{"formula": "Si2H6 adsorbed on amorphous HfO2 with 6.7 OH per nm²", "case": "coverage 0.84 per nm², intact", "xc": "r²SCAN+rVV10", "remark": "one small patch, and a learned potential made the glass; some Bader basins are ill defined", "net Bader charge of the adsorbate [e]": 0.01}
{"formula": "amorphous 4:1:1 indium-gallium-zinc oxide", "case": "O atom (bonded to 3 In; 4.00 Å from the defect) at interstitial H (charge -1; as H on metal; nearest metals In at 1.8 Å, In at 1.9 Å, Zn at 3.1 Å, In at 3.3 Å and Ga at 3.3 Å)", "xc": "DFT-r2SCAN", "remark": "such values missed their lab check; a learned potential made the glass; usually not the lowest form at this charge", "¹⁷O QCC (C_Q) [MHz]": 3.81, "EFG asymmetry parameter η": 0.71}
{"formula": "Sr-doped wurtzite Zn0.67Mg0.33O with Sr on 4.17% of cation sites", "case": "0 GPa, Zn30Mg16Sr2O48 quasirandom supercell, single configuration", "xc": "r²SCAN+rVV10", "ECN(Zn)": 4.0, "mean bond length around Zn [angstrom]": 1.975, "ECN(Mg)": 4.0, "mean bond length around Mg [angstrom]": 1.966, "ECN(Sr)": 4.1, "mean bond length around Sr [angstrom]": 2.318}
{"formula": "bcc W(110) with one surface W vacancy per cell", "case": "surface area per cell: 114 Å²", "xc": "LAK + Boltzmann transport", "remark": "the same calculation in r2SCAN missed its lab check", "surface diffuseness 1 − p (0 = fully specular)": 0.412, "(ρ_film − ρ_0)·t/2 for a thick film with two identical surfaces, averaged over current directions [μΩ cm nm]": 6.72, "dρ/d(1/t) per surface in the thick-film limit, J ∥ [001] [μΩ cm nm]": 8.16, "dρ/d(1/t) per surface in the thick-film limit, J ∥ [1-10] [μΩ cm nm]": 5.28, "non-specular (diffuse) scattering cross section per defect [Å²]": 43.6, "Δ(ρt) relative to the clean surface, per defect per nm² [μΩ cm nm]": 7.12}
{"formula": "amorphous In-Zn-O with In:Zn = 1:3", "case": "O atom (neighbours In at 2.05 Å (which has 6 O), In at 2.08 Å (4 O), In at 2.16 Å (6 O); 2.49 Å from the defect) at an O vacancy holding two H (charge +1; as two H on metals; the missing O was bonded to 1 In and 3 Zn; nearest metals In at 1.9 Å, Zn at 2.1 Å, Zn at 2.2 Å, Zn at 2.4 Å and In at 3.3 Å)", "xc": "HSE06 on r²SCAN geometries", "remark": "a learned potential made the glass; the structure isn't a minimum in HSE06; this form is never the stable one in HSE06", "contact hyperfine parameter for O-17 [MHz]": -14.2, "principal ¹⁷O hyperfine coupling constant of smallest magnitude [MHz]": -4.2, "oxygen-17 principal hyperfine parameter A of intermediate magnitude [MHz]": -4.5, "largest-magnitude ¹⁷O A-tensor principal component [MHz]": -33.8}
{"formula": "dissociation of ZrF2(OH) into ZrF(OH) and F in the gas phase", "xc": "r²SCAN-D4//ωB97X-D3(BJ)", "remark": "not checked against measurements; a ground state's spin is unsure", "dissociation energy at 0 K [eV]": 6.92}
{"formula": "β-Si3N4(0001) surface with 6.0 NH2 and 6.0 NH groups per nm²", "case": "surface N atom (bonded to H and Si, and to Si of the adsorbate; donating an H bond to N; level with the adsorbate-free surface's top heavy atom) beside the adsorbed product of the step N-SiH2Cl* + H → N-SiHCl* + H2 (earlier: SiH2Cl2 binds at N-H and loses Cl as HCl), at a coverage of 0.67/nm²", "xc": "HSE06 ΔSCF on r²SCAN+rVV10 geometries", "remark": "its lab check passed, but had no case like this; the product may have lower forms", "N 1s core-level binding energy (CLBE, from the surface's pre-adsorption vacuum level, aligned to one measured peak) [eV]": 401.64, "ΔBE(N 1s) vs. the substrate peak [eV]": 1.20}
{"formula": "gaseous BeMe⁻", "case": "singlet, anion of: methylberyllium", "xc": "ωB97X-D3(BJ)", "internuclear separation R(Be–C) [angstrom]": 1.742}
{"formula": "amorphous InGaZnO4 generated with a cooling rate of 3 K/ps", "case": "In atom (with a share of the trapped electrons; neighbours O at 2.13, 2.15, 2.18 and 2.53 Å; nearest metal In at 2.82 Å; 3.31 Å from the defect) at interstitial H (charge -1; as a hydroxyl; nearest metals In at 2.3 Å, Ga at 2.5 Å, In at 2.5 Å, Ga at 2.8 Å and Zn at 3.0 Å)", "xc": "r²SCAN ΔSCF", "remark": "not checked against measurements; a learned potential made the glass; metals trap two of the electrons, and in HSE06 such forms are almost never as stable as charge +1; without the cell's charged background, about 0.2 eV higher per unit of positive charge", "In 3d BE shift vs. mean In BE of the defect-free film [eV]": -0.55}
{"formula": "InF3(01-12) surface", "case": "reaction In* + F* + HCl(g) → InCl* + HF(g) at a top In atom (originally bonded to 6 F), 1.17 nm^2 surface supercell", "xc": "rev-vdW-DF2//r²SCAN+rVV10", "remark": "not checked against measurements", "reaction energy of the ligand's uptake [eV]": -0.35}
{"formula": "body-centered cubic Mo", "case": "Al_Mo", "xc": "DFT-r2SCAN", "remark": "the same calculation in PBEsol missed its lab check", "isotropic elastic dipole (positive for lattice expansion) [eV]": -2.4}
{"formula": "gaseous THF", "case": "name: tetrahydrofuran", "xc": "ωB97M-V//ωB97X-D3(BJ)", "O 2p weight in the hole orbital created by vertical ionization [%]": 67, "H 1s weight in the hole orbital created by vertical ionization [%]": 22, "C 2p weight in the hole orbital created by vertical ionization [%]": 9, "r_rms (ionized orbital, vertical ionization) [angstrom]": 1.4}